First-principles data

According to DFT (r2SCAN), Ce4Cs2Cu4S9 (C2/m) has an electrons per atom (filled shells, Cs 5p) of 6.0, a band centre from the Fermi level (filled shells, Cs 5p) of -9.31 eV, an electrons per atom (filled shells, Ce 5d) of 1.8, an electrons per atom (filled shells, Ce 4f) of 1.2, a band centre from the Fermi level (filled shells, Ce 4f) of -0.51 eV and an electrons per atom (filled shells, Cu 3d) of 9.7.
At the DFT (r2SCAN) level, Al7Ga5 (C2/m) shows an electrons per atom (filled shells, Ga 4s) of 1.2, a band centre from the Fermi level (filled shells, Ga 4s) of -5.49 eV, an electrons per atom (filled shells, Ga 4p) of 2.0, a band centre from the Fermi level (filled shells, Ga 4p) of -4.55 eV, an electrons per atom (filled shells, Al 3p) of 1.9 and a band centre from the Fermi level (filled shells, Al 3p) of -4.69 eV.
At the r2SCAN+U level, MnMoO6Sr2 (P21/c) shows an electrons per atom (filled shells, Mn 3d) of 5.1, a band centre from the valence band top (filled shells, Mn 3d) of -2.46 eV, an electrons per atom (filled shells, Mo 4d) of 3.3, a band centre from the valence band top (filled shells, Mo 4d) of -5.56 eV, an electrons per atom (filled shells, O 2p) of 5.1 and a band centre from the valence band top (filled shells, O 2p) of -3.52 eV.
According to DFT (r2SCAN), C3In3Mo2Sc4 (C2/c) has an electrons per atom (filled shells, Sc 3d) of 1.8, a band centre from the Fermi level (filled shells, Sc 3d) of -2.28 eV, an electrons per atom (filled shells, Mo 4d) of 5.1, a band centre from the Fermi level (filled shells, Mo 4d) of -2.86 eV, an electrons per atom (filled shells, In 5s) of 1.2 and a band centre from the Fermi level (filled shells, In 5s) of -5.40 eV.
At the r2SCAN+rVV10 level, As5Ba12N2 (C2/m) shows an electrons per atom (filled shells, N 2p) of 4.7 and a band centre from the valence band top (filled shells, N 2p) of -1.85 eV.
At the DFT (r2SCAN) level, S3SeZn4 (P-43m) shows an electrons per atom (filled shells, Zn 3d) of 10, a band centre from the valence band top (filled shells, Zn 3d) of -6.23 eV, an electrons per atom (filled shells, Se 4p) of 5.2, a band centre from the valence band top (filled shells, Se 4p) of -2.23 eV, an electrons per atom (filled shells, S 3p) of 5.2 and a band centre from the valence band top (filled shells, S 3p) of -2.73 eV.
According to DFT (r2SCAN), Fe5Al3 (Im-3m) has an electrons per atom (filled shells, Fe 3d) of 6.8, a band centre from the Fermi level (filled shells, Fe 3d) of -2.69 eV, an electrons per atom (filled shells, Al 3p) of 2.6 and a band centre from the Fermi level (filled shells, Al 3p) of -4.07 eV.
At the DFT (r2SCAN) level, MoSi4Ti (C2/m) shows an electrons per atom (filled shells, Ti 3d) of 3.2, a band centre from the Fermi level (filled shells, Ti 3d) of -1.69 eV, an electrons per atom (filled shells, Mo 4d) of 5.6, a band centre from the Fermi level (filled shells, Mo 4d) of -2.66 eV, an electrons per atom (filled shells, Si 3p) of 2.7 and a band centre from the Fermi level (filled shells, Si 3p) of -4.03 eV.
According to DFT (r2SCAN), EuSn (Cmcm) has an electrons per atom (filled shells, Sn 5p) of 2.8 and a band centre from the Fermi level (filled shells, Sn 5p) of -2.04 eV.
According to DFT (r2SCAN), Zr3GeC (Cmcm) has an electrons per atom (filled shells, Zr 4d) of 3.0, a band centre from the Fermi level (filled shells, Zr 4d) of -2.05 eV, an electrons per atom (filled shells, Ge 4s) of 1.4, a band centre from the Fermi level (filled shells, Ge 4s) of -8.75 eV, an electrons per atom (filled shells, Ge 4p) of 3.1 and a band centre from the Fermi level (filled shells, Ge 4p) of -2.58 eV.
At the DFT (r2SCAN) level, AsCaO6Pd (P312) shows an electrons per atom (filled shells, Pd 4d) of 7.7, a band centre from the Fermi level (filled shells, Pd 4d) of -4.11 eV, an electrons per atom (filled shells, As 4s) of 0.6, a band centre from the Fermi level (filled shells, As 4s) of -9.14 eV, an electrons per atom (filled shells, As 4p) of 1.1 and a band centre from the Fermi level (filled shells, As 4p) of -5.43 eV.
According to DFT (r2SCAN), Pb4Zn2Si3O11(SO4) (P21) has an electrons per atom (filled shells, Si 3p) of 0.9, a band centre from the valence band top (filled shells, Si 3p) of -4.45 eV, an electrons per atom (filled shells, S 3p) of 1.2, a band centre from the valence band top (filled shells, S 3p) of -6.48 eV, an electrons per atom (filled shells, O 2p) of 5.1 and a band centre from the valence band top (filled shells, O 2p) of -3.00 eV.
At the DFT (r2SCAN) level, Ca5InMg4 (P4/mmm) shows an electrons per atom (filled shells, In 5s) of 1.7, a band centre from the Fermi level (filled shells, In 5s) of -5.13 eV, an electrons per atom (filled shells, In 5p) of 3.1 and a band centre from the Fermi level (filled shells, In 5p) of -1.39 eV.
According to DFT (r2SCAN), Li2Pd3Al (P-3m1) has an electrons per atom (filled shells, Pd 4d) of 9.5, a band centre from the Fermi level (filled shells, Pd 4d) of -3.29 eV, an electrons per atom (filled shells, Al 3p) of 2.2 and a band centre from the Fermi level (filled shells, Al 3p) of -3.54 eV.
At the DFT (r2SCAN) level, Ba2LaO6Ta (P21/c) shows an electrons per atom (filled shells, Ta 5d) of 2.4, a band centre from the valence band top (filled shells, Ta 5d) of -2.96 eV, an electrons per atom (filled shells, O 2p) of 5.0 and a band centre from the valence band top (filled shells, O 2p) of -1.50 eV.
According to DFT (r2SCAN), Nb3Se4 (C2/m) has an electrons per atom (filled shells, Nb 4d) of 4.2, a band centre from the Fermi level (filled shells, Nb 4d) of -2.70 eV, an electrons per atom (filled shells, Se 4p) of 4.4 and a band centre from the Fermi level (filled shells, Se 4p) of -4.10 eV.